Q: What does r2SCAN give for GeSn3O4 [P4mm] (remark: doubtful: it includes the strain energy of another functional's geometry)?
A: The ΔE_f is -1.3 eV/atom.

Task: estimate the SevenNet-0 (machine-learned potential) result for ordered NiGe0.25Si0.75 [R3, #146].
Answer: G_H 24.00 GPa, aggregate Young's modulus Y (VRH) 68.82 GPa, c11 216.6 GPa, c12 156.5 GPa, c13 153.1 GPa and c33 199.4 GPa

Task: estimate the PBE result for NbSi4C5 [R3m, #160].
Answer: volume per atom 11 Å3/atom

Task: estimate the PET-OMAD-S (machine-learned potential) result for W2AlN3 [P3m1, #156] (remark: without LO-TO splitting).
Answer: highest phonon wavenumber at q = 0 (without LO–TO splitting) 959 cm⁻¹

Task: estimate the rev-vdW-DF2 result for TaWSe2Te2 [P-6m2].
Answer: a 3.487 angstrom, c lattice constant 13.48 angstrom, volumetric mass density 9.101 g cm⁻³ and nearest-neighbor distance averaged over all atoms 2.673 angstrom

Q: What does PBE0@PBE give for Cs2Cd2Br3F3 [R-3m, #166]?
A: The calculated VBM–CBM gap is 2.7 eV.

Q: What does PBE give for ordered Sn0.25Si0.25Ge0.5 [Pm, #6]?
A: The a is 7.249 angstrom, the lattice parameter b is 4.166 angstrom, the c lattice constant is 10.21 angstrom, the volumetric mass density is 4.716 g cm⁻³ and the nearest-neighbor distance averaged over all atoms is 2.517 angstrom.

Q: What does r2SCAN give for Fe2CoNi2 [R-3m, #166] (remark: doubtful: it includes the strain energy of another functional's geometry)?
A: The ΔE_f is 0.0 eV/atom.

Q: What does r²SCAN+rVV10 give for ordered Ge0.125Si0.875C [R3m, #160] (+1.6% (0001) biaxial strain, out-of-plane dimension fixed)?
A: The conduction-band effective mass is 0.44 m_e.

Task: estimate the PBEsol result for ordered TiSi0.5Ge0.5 [P2/m, #10] (+1.5% (001) biaxial strain) (remark: without LO-TO splitting).
Answer: highest phonon wavenumber at q = 0 (without LO–TO splitting) 338 cm⁻¹

Task: estimate the PBE result for HfZrO4 [Pc] (+2% uniaxial strain along [010]).
Answer: maximum distance from Zr to its first-shell neighbors 2.299 angstrom

Q: What does PBE give for Ta2N [I41/amd]?
A: The N(E) within ~0.2 eV of E_F is 0.388 states/eV per atom.

Task: estimate the MACE-MPA-0 (machine-learned potential) result for La2TiNbO7 [Ama2, #40].
Answer: ΔE_f -3.3 eV/atom

Task: estimate the PBEsol result for ordered HgS0.5Se0.5 [R-3m, #166].
Answer: volume per atom 22 Å3/atom

Q: What does PBE give for YGaN2 [P-4m2, #115]?
A: The volume per atom is 15 Å3/atom.

Task: estimate the PBE result for Hf2CN [Pmmm, #47].
Answer: volume per atom 12 Å3/atom

Task: estimate the PBE result for ordered Hf0.75Ti0.25O2 [P-4m2, #115].
Answer: volume per atom 11 Å3/atom

Task: estimate the CHGNet 0.3.0 (machine-learned potential) result for ordered Si1.5Ge1.5N4 [Pm, #6] (+1% (001) biaxial strain).
Answer: volume per atom 12 Å3/atom

Task: estimate the MACE-MPA-0 (machine-learned potential) result for Sr2HfRuO6 [C2/m, #12].
Answer: volume per atom 13 Å3/atom

Q: What does LDA give for B2 FeRh [Pm-3m]?
A: The calculated VBM–CBM gap is 0.0 eV.

Task: estimate the r2SCAN result for PdAuSn8 [C222, #21] (-1.5% (100) biaxial strain) (remark: doubtful).
Answer: N(E) within ~0.2 eV of E_F 0.385 states/eV per atom and E(ε) − E(0) 3.166 meV/atom

Q: What does PBEsol give for hexagonal close-packed zirconium?
A: The lowest ω_opt(Γ) (< 0 if imaginary) is 68.97 cm⁻¹.

Task: estimate the PBEsol result for TaWCo6 [P-6m2] (+1.5% biaxial strain in the (11-20) plane, other dimensions held).
Answer: nearest-neighbor distance averaged over all atoms 2.466 angstrom, smallest first-neighbour distance of cobalt 2.412 angstrom and maximum distance from Co to its first-shell neighbors 2.702 angstrom

Task: estimate the PBE+D3(BJ) result for HfSnS2Se2 [P3m1, #156] (-1.2% (0001) biaxial strain).
Answer: lattice strain Δd/d_0 of the (0001) planes 0.677 %